Calculated properties

formula & functional & remark & result \\
\hline
(116) symmetric tilt grain boundary with tilt axis [1-10] in C11b MoSi2 & DFT-PBEsol & not checked against measurements & GBE (grain boundary energy) 1.183 J/m^2 \\
(10-13) twin boundary in WC-type TaN & DFT-PBEsol & not checked against measurements & GBE (grain boundary energy) 2.233 J/m^2 \\
Σ53 (950)[001] symmetric tilt grain boundary in fcc Cu & DFT (r2SCAN) & this method missed its lab check & grain boundary energy (γ_gb) 0.996 J/m^2; interface excess volume per area 0.31 angstrom \\
the asymmetric 96° grain boundary (3 -2 5)/(-4 1 -5) in MnP-type NiSi & DFT (r2SCAN) & not checked against measurements; a lower structure may exist & grain boundary energy (γ_gb) 1.08 J/m^2 \\
Σ37 (743)[-111] symmetric tilt grain boundary in bcc Nb & DFT (r2SCAN) & this method missed its lab check; may depend on the cell's size & grain boundary energy (γ_gb) 0.687 J/m^2; interface excess volume per area 0.08 angstrom \\
Σ7 (321)[-111] symmetric tilt grain boundary in CsCl-type NiAl & DFT (r2SCAN) & not checked against measurements & GBE (grain boundary energy) 1.102 J/m^2; grain-boundary free volume per unit area 0.23 angstrom \\
(21-32) twin boundary of hexagonal close-packed Re & RPBE & the same calculation in r2SCAN missed its lab check & GBE (grain boundary energy) 1.472 J/m^2 \\
(30-34)[1-210] STGB in hcp Zr & RPBE & the same calculation in r2SCAN missed its lab check; may depend on the cell's size & GBE (grain boundary energy) 0.521 J/m^2 \\
Σ65 (740)[001] symmetric tilt grain boundary in fcc Rh & DFT-PBEsol & the same calculation in r2SCAN missed its lab check & GBE (grain boundary energy) 1.762 J/m^2 \\
the Σ29 (730)[001] symmetric tilt grain boundary in diamond-cubic Si & DFT (r2SCAN) & not checked against measurements & GBE (grain boundary energy) 0.561 J/m^2; grain-boundary free volume per unit area 0.08 angstrom \\
(41-53) twin boundary of hexagonal close-packed Ru & RPBE & the same calculation in r2SCAN missed its lab check & GBE (grain boundary energy) 2.004 J/m^2 \\
Σ11(113)[1-10] STGB in bcc Mo & DFT-PBEsol & the same calculation in r2SCAN missed its lab check & GBE (grain boundary energy) 1.975 J/m^2 \\
Σ85 (920)[001] symmetric tilt grain boundary in fcc Al & DFT (r2SCAN) & this method missed its lab check & grain boundary energy (γ_gb) 0.684 J/m^2; interface excess volume per area 0.42 angstrom \\
(210) twin plane in monoclinic HfO2 & hybrid DFT (HSE06) & not checked against measurements; a lower structure may exist & GBE (grain boundary energy) 1.634 J/m^2 \\
Σ11 (113)[1-10] symmetric tilt grain boundary in rock-salt MgO & DFT (r2SCAN) & not checked against measurements & GBE (grain boundary energy) 2.734 J/m^2; grain-boundary free volume per unit area 1.11 angstrom \\
fcc gold bicrystal with a Σ3 [1-10] asymmetric tilt boundary joining (55-7) and (-1-13) planes & DFT-PBEsol & the same calculation in r2SCAN missed its lab check; a lower structure may exist; may depend on the cell's size & GBE (grain boundary energy) 0.379 J/m^2 \\
β-Sn symmetric tilt GB (rotation axis [1-10], GB plane (111)) & DFT-PBEsol & the same calculation in r2SCAN missed its lab check & GBE (grain boundary energy) 0.250 J/m^2 \\
CsCl-type RuAl with a Σ13 (510)[001] symmetric tilt grain boundary & DFT-PBEsol & not checked against measurements & GBE (grain boundary energy) 1.444 J/m^2 \\
asymmetric 51.7° grain boundary (6 -8 5)/(2 0 -1) (Σ25) in fcc Ir & DFT-PBEsol & not checked against measurements & grain boundary energy (γ_gb) 1.97 J/m^2 \\
the (1 1 10)[1-10] symmetric tilt grain boundary in C11b WSi2 & RPBE & not checked against measurements & GBE (grain boundary energy) 2.128 J/m^2 \\
Σ9 (114)[1-10] symmetric tilt grain boundary in diamond-cubic C & DFT-PBEsol & not checked against measurements; a lower structure may exist & GBE (grain boundary energy) 2.365 J/m^2 \\
the asymmetric 35.4° grain boundary (1 -4 1)/(-11 -4 5) (Σ27) in L12 Al3Sc & DFT-PBEsol & not checked against measurements & grain boundary energy (γ_gb) 1.16 J/m^2 \\
asymmetric 44.4° grain boundary (1 -11 5)/(-1 -1 1) (Σ21) in fluorite PtAl2 & DFT-PBEsol & not checked against measurements & grain boundary energy (γ_gb) 0.75 J/m^2 \\
the (41-54) twin boundary in WC-type MoP & DFT (r2SCAN) & not checked against measurements & grain boundary energy (γ_gb) 1.829 J/m^2; interface excess volume per area 0.25 angstrom \\